{"formula": "wurtzite GaN with 25% Ca and 25% Si on the cation sublattice", "case": "stress-free, one quasi-random Ga24Ca12Si12N48 cell, uniform polarization reversal through the layered hexagonal structure", "xc": "r²SCAN+rVV10", "remark": "not checked against measurements", "polarisation switching barrier [meV per formula unit]": 360.1, "E_reversed − E_initial (dopants fixed in place) [meV per formula unit]": 4.6, "ferroelectric polarization Ps along c, half of the total reversal 2P_s [μC/cm²]": 121.0}
{"formula": "alpha-aluminum oxide", "sg": "No. 167", "case": "Ca atom occupying an Al lattice site (Ca_Al), in its lowest form at each charge", "xc": "DD-r²SCAN", "remark": "not checked against measurements", "trap level Et − Ev (+/0) [eV]": 1.57, "pressure dependence of the (+1/0) level above EV, d(ET − EV)/dP [meV/GPa]": -5, "shift per unit pressure of the (+1/0) trap depth measured from the conduction band edge, EC − ET [meV/GPa]": 55}
{"formula": "dangling bond on Si back-bonded to one Ge, one O and one Si near the interface between SiO2 and Si0.5Ge0.5(001) strained to the Si lattice", "case": "0.7 Å into the Si0.5Ge0.5 from interface 2, total charge 0, reaction: Si• + H2 → Si-H + H", "xc": "DFT (r2SCAN)", "remark": "one path at one site in one model; the released atom ends up bonded, not free; only H's modes are counted; the same calculation in HSE06 missed its lab check", "ZPE(TS) − ZPE(initial state), H isotope [eV]": -0.123, "zero-point energy of the transition state minus that of the reactant state, with deuterium [eV]": -0.087, "change in reverse barrier height due to zero-point energy, H case [eV]": -0.143, "ZPE correction to the reverse activation energy (D) [eV]": -0.101, "zero-point energy correction to the reaction energy, with hydrogen [eV]": 0.020, "zero-point energy correction to the reaction energy, with deuterium [eV]": 0.014}
{"formula": "2H-aluminum nitride", "case": "Mg-Be pair (Mg_Al–Be_Al), charge 0, C1 symmetry", "xc": "RPBE at r²SCAN's lattice", "interatomic distance d_Be–N from the defect Be, averaged over 3 adjacent N atoms [Å]": 1.705}
{"formula": "β-Si3N4(0001) with 6.0 NH2 and 6.0 NH per nm²", "case": "reaction N-AlMe2* + NH3 → N-AlMe(NH2)* + CH4 (co-reactant's ligand exchange; following N-H* + AlMe3 → N-AlMe2* + CH4; the grafted Al is bonded to one N and two NH2 of the surface), 1.50 nm² cell", "xc": "transition-state theory on r²SCAN+rVV10", "remark": "this method missed its lab check on barriers", "log10 of the rate constant in s⁻¹ from the adsorbed state at 300 °C": -2.1, "log10 of the rate constant in s⁻¹ from the adsorbed state at 400 °C": 0.0}
{"formula": "•Si≡N3 defect near the interface of Si3N4 on polar-face GaN", "case": "1.0 Å into the amorphous Si3N4 from interface 2, the N face, (000-1), of GaN against Si3N4, total charge 0, reaction: Si-H + H′2 → Si-H′ + HH′", "xc": "r²SCAN+rVV10 + transition-state theory with a kT/h prefactor", "remark": "one path at one site in one model; not checked against measurements", "order of magnitude, log10(k/s⁻¹), of the forward rate with zero-point vibrational energy correction at 125 °C": -8.2, "order of magnitude, log10(k/s⁻¹), of the forward rate with zero-point vibrational energy correction at 400 °C": 0.6, "base-10 logarithm of the reverse rate constant (s⁻¹) including zero-point energy at 125 °C": -17.9, "base-10 logarithm of the reverse rate constant (s⁻¹) including zero-point energy at 400 °C": -5.1}
{"formula": "Pt2YSi2", "sg": "No. 139", "case": "r2SCAN structure", "xc": "PBEsol + Boltzmann transport with a constant relaxation time", "remark": "the same calculation in r2SCAN missed its lab check on Hall coefficients for a constant mean free path", "low-field ordinary Hall constant at 295 K for a field applied along the a direction (positive if hole-like) [×10⁻¹⁰ m³/C]": 1.81, "ordinary Hall resistivity per unit field ρH/B at 295 K for weak B along c (negative for electron-like conduction) [×10⁻¹⁰ m³/C]": -1.06, "orientation-averaged normal Hall coefficient at 295 K (low field, negative for n-type conduction) [×10⁻¹⁰ m³/C]": 0.851}
{"formula": "zinc-blende GaAs", "sg": "F-43m", "case": "Si on As's site, charge -1", "xc": "DFT (r2SCAN)", "remark": "such values missed their lab check, which had only other elements; one k-point can split like atoms by about 0.3 eV", "Ga 2p binding-energy shift from the defect-free crystal in the initial-state approximation (average of 4 atoms 2.4 Å from the defect center) [eV]": -0.69}